First-principles data

When Y4In2O9 (Cm, #8) is calculated with r2SCAN+D3(BJ)-ATM, the average electronic part of the relative permittivity is 4.324 and the long-wavelength refractive index n∞ averaged over polarisation directions is 2.079.
When RbCsMgBr4 (I4mm, #107) is calculated with r²SCAN, the average electronic part of the relative permittivity is 2.773, the long-wavelength refractive index n∞ averaged over polarisation directions is 1.665 and the double refraction (ne − no) is -0.019.
When ordered Mg0.25Zn0.75SiAs2 (P1, #1) is calculated with r²SCAN, the average electronic part of the relative permittivity is 10.19 and the long-wavelength refractive index n∞ averaged over polarisation directions is 3.192.
When ordered MgSnP1.5Sb0.5 (C2, #5) is calculated with GGA-PBEsol (remark: doubtful), the average electronic part of the relative permittivity is 11.14 and the long-wavelength refractive index n∞ averaged over polarisation directions is 3.337.
We ran GGA-PBEsol on Cs4AuAgAs2 (C2/m, #12) (remark: doubtful) and found that its average electronic part of the relative permittivity is 7.527 and its long-wavelength refractive index n∞ averaged over polarisation directions is 2.744.
We ran DFT-LDA on Na2ZrBr6 (Fm-3m, #225) and found that its average electronic part of the relative permittivity is 3.800, its long-wavelength refractive index n∞ averaged over polarisation directions is 1.949 and its double refraction (ne − no) is 0.000.
We ran r²SCAN on AgTlGeSe4 (I-4, #82) (using the AgInGeSe4 cell parameters) (remark: doubtful) and found that its average electronic part of the relative permittivity is 9.792 and its long-wavelength refractive index n∞ averaged over polarisation directions is 3.129.
When ZnInGaTe4 (I-4, #82) is calculated with GGA-PBEsol (remark: doubtful), the average electronic part of the relative permittivity is 11.17 and the long-wavelength refractive index n∞ averaged over polarisation directions is 3.343.
We ran r2SCAN+D3(BJ)-ATM on YScO4 (Cm, #8) and found that its average electronic part of the relative permittivity is 4.193 and its long-wavelength refractive index n∞ averaged over polarisation directions is 2.048.
When ordered Mg0.5Zn0.5S0.75Se0.25 (P3m1, #156) (uniaxially strained by +2% along [11-20]) is calculated with SOGGA, the average electronic part of the relative permittivity is 5.340 and the long-wavelength refractive index n∞ averaged over polarisation directions is 2.311.
We ran GGA-PBEsol on Sr4In6O12Te (I-43m, #217) (remark: doubtful) and found that its average electronic part of the relative permittivity is 3.602 and its long-wavelength refractive index n∞ averaged over polarisation directions is 1.898.
We ran SOGGA on RbHgBiBr3Cl3 (P1) and found that its average electronic part of the relative permittivity is 3.451 and its long-wavelength refractive index n∞ averaged over polarisation directions is 1.858.
We ran EV93 on ferroelectric lithium tantalate and found that its average electronic part of the relative permittivity is 4.808, its long-wavelength refractive index n∞ averaged over polarisation directions is 2.193 and its double refraction (ne − no) is 0.010. Experimentally, LiTaO3 (R3c) has an electronic permittivity of 4.75 (single crystal, at 500 nm, along c, square of index near 500 nm, not long-wavelength limit), a refractive index of 2.176 (single crystal, n0) and a size of the birefringence of 0.002 (stoichiometric composition).
When AgLiIn2Se4 (I-4, #82) is calculated with HLE16, the average electronic part of the relative permittivity is 5.101 and the long-wavelength refractive index n∞ averaged over polarisation directions is 2.259.
When PbMg4SeTe4 (I4/mmm, #139) (under an applied pressure of 4 GPa) is calculated with GGA-PBEsol (remark: doubtful), the average electronic part of the relative permittivity is 12.28 and the long-wavelength refractive index n∞ averaged over polarisation directions is 3.504.
When 3C-silicon carbide (F-43m, #216) is calculated with GGA-PBEsol, the average electronic part of the relative permittivity is 7.069, the long-wavelength refractive index n∞ averaged over polarisation directions is 2.659 and the double refraction (ne − no) is 0.000. Experimentally, SiC (F-43m) has an electronic permittivity of 6.52 (3C) and a refractive index of 2.6264 (cubic, at 691 nm, 300 K, high purity, defect free). Experimentally, SiC (moissanite, P63mc) has a size of the birefringence of 0.043 (synthetic).
When strontium carbonate (R3m, #160) (uniaxially strained by +1% along [1-100]) is calculated with DFT-LDA, the average electronic part of the relative permittivity is 2.898 and the long-wavelength refractive index n∞ averaged over polarisation directions is 1.702. As measured, unstrained SrCO3 (Pnma) has a refractive index of 1.61 (at 589 nm).
We ran GGA-PBEsol on BaPb3Te4 (Cmmm, #65) (remark: doubtful) and found that its average electronic part of the relative permittivity is 17.75 and its long-wavelength refractive index n∞ averaged over polarisation directions is 4.213.
When strontium orthogermanate (Ama2, #40) ((010) in-plane biaxial strain of -3%, no out-of-plane cell relaxation) is calculated with r2SCAN+D3(BJ), the average electronic part of the relative permittivity is 3.225 and the long-wavelength refractive index n∞ averaged over polarisation directions is 1.796.
When Fr2K2OCl2 (I4/mmm, #139) is calculated with DFT-LDA (remark: doubtful), the average electronic part of the relative permittivity is 3.150 and the long-wavelength refractive index n∞ averaged over polarisation directions is 1.775.
We ran GGA-PBEsol on ordered Cs0.5K1.5AuSb (Pm, #6) (remark: doubtful) and found that its average electronic part of the relative permittivity is 7.858 and its long-wavelength refractive index n∞ averaged over polarisation directions is 2.803.
We ran GGA-PBEsol on ordered CdIn1.5Ga0.5O4 (R-3m, #166) (remark: doubtful) and found that its average electronic part of the relative permittivity is 5.023, its average κL at 300 K is 12.10 W/m-K, its basal-plane (⊥ c) lattice thermal conductivity at T = 300 K is 12.31 W/m-K, its c-axis κ_lat at 300 K is 11.66 W/m-K, its isotropic average of the lattice thermal conductivity tensor at 300 K in the absence of isotopic disorder is 12.19 W/m-K and its long-wavelength refractive index n∞ averaged over polarisation directions is 2.241.
When ordered Fr3SeI0.5Br0.5 (P-6m2, #187) ((0001) plane strained biaxially by -2%) is calculated with r²SCAN, the average electronic part of the relative permittivity is 3.179 and the long-wavelength refractive index n∞ averaged over polarisation directions is 1.783.
We ran GGA-PBEsol on Ga2SeS2 (Imm2, #44) (remark: doubtful) and found that its average electronic part of the relative permittivity is 7.032 and its long-wavelength refractive index n∞ averaged over polarisation directions is 2.652.